First-principles data

compound; system; method; remark; result
am-InGaZnO₄; "Zn atom (neighbours O at 1.95, 2.02, 2.04 and 2.24 Å; H at 1.82 Å; nearest metal In at 2.93 Å; 1.82 Å from the defect) at an O vacancy holding two H (charge 0; as two H on metals; the missing O was bonded to 2 In, 1 Ga and 1 Zn; nearest metals In at 2.1 Å, Zn at 2.2 Å, Ga at 2.3 Å, In at 2.6 Å and Zn at 3.0 Å)"; LAK on r2SCAN geometries; "such values missed their lab check; a learned potential made the glass"; "⁶⁷Zn C_Q -13.6 MHz; EFG tensor asymmetry 0.84"
a-In–Ga–Zn–O with cation ratio In:Ga:Zn = 3:1:1; "Zn atom (bonded to 4 O; 3.70 Å from the defect) at interstitial H (charge +1; as a hydroxyl; nearest metals Zn at 2.4 Å, Zn at 2.4 Å, In at 2.6 Å, Zn at 2.8 Å and Zn at 2.9 Å)"; LAK on r2SCAN geometries; "such values missed their lab check; a learned potential made the glass"; ⁶⁷Zn C_Q -16.4 MHz
amorphous In-Zn oxide (In:Zn = 1:3); "Zn atom (bonded to 3 O and 1 H; to 4 O without the defect; 1.70 Å from the defect) at an O vacancy holding two H (charge +2; as one H on metal and a hydroxyl; the missing O was bonded to 1 In and 3 Zn; nearest metals Zn at 1.9 Å, Zn at 1.9 Å, In at 2.4 Å, Zn at 2.5 Å and Zn at 3.0 Å)"; r2SCAN meta-GGA; "such values missed their lab check; a learned potential made the glass"; "⁶⁷Zn C_Q -12.1 MHz; EFG tensor asymmetry 0.72"
a-In–Ga–Zn–O with cation ratio In:Ga:Zn = 1:1:4; "Zn atom (with a share of the trapped electrons; neighbours O at 1.92 and 1.99 Å; nearest metal In at 2.63 Å; 1.77 Å from the defect) at an O vacancy holding one H (charge -1; as H on metal; the missing O was bonded to 1 In and 3 Zn; nearest metals Zn at 1.6 Å, Zn at 1.8 Å, In at 2.0 Å, Zn at 2.1 Å and Zn at 3.5 Å)"; HSE06 on r2SCAN geometries; "such values missed their lab check; a learned potential made the glass; it may ionize in a larger cell; metals trap two of the electrons, and in HSE06 such forms are almost never as stable as charge +1"; "⁶⁷Zn C_Q 44.8 MHz; EFG tensor asymmetry 0.45"
In-Zn-O in the amorphous phase (In:Zn at. ratio 1:1); "Zn atom (bonded to 4 O; 3.17 Å from the defect) (the lower in coupling of 2 such) at an O vacancy holding two H (charge +2; as one H on metal and a hydroxyl; the missing O was bonded to 3 In and 1 Zn; nearest metals Zn at 1.9 Å, In at 2.2 Å, In at 2.2 Å, In at 2.7 Å and Zn at 3.3 Å)"; HSE06 on r2SCAN geometries; "such values missed their lab check; a learned potential made the glass; the structure isn't a minimum in HSE06"; ⁶⁷Zn C_Q -19.3 MHz
a-In–Ga–Zn–O with cation ratio In:Ga:Zn = 1:1:2; "Zn atom (bonded to 5 O; to 4 O without the defect; 2.51 Å from the defect) at interstitial H (charge +1; as a hydroxyl; nearest metals In at 2.5 Å, Zn at 2.5 Å, Zn at 2.5 Å, Ga at 2.9 Å and In at 3.2 Å)"; r2SCAN meta-GGA; "such values missed their lab check; a learned potential made the glass"; "⁶⁷Zn C_Q -19.4 MHz; EFG tensor asymmetry 0.89"
a-In–Ga–Zn–O with cation ratio In:Ga:Zn = 3:1:2; Zn atom (bonded to 4 O at 1.94 to 2.03 Å), defect-free quenched configuration #3; r2SCAN meta-GGA; "such values missed their lab check; a learned potential made the glass"; "⁶⁷Zn C_Q 21.0 MHz; EFG tensor asymmetry 0.67"
In-Zn-O in the amorphous phase (In:Zn at. ratio 2:1); Zn atom (bonded to 4 O at 1.95 to 2.04 Å), defect-free quenched configuration #1; LAK on r2SCAN geometries; "such values missed their lab check; a learned potential made the glass; the sign means little, as η is near 1"; ⁶⁷Zn C_Q -14.5 MHz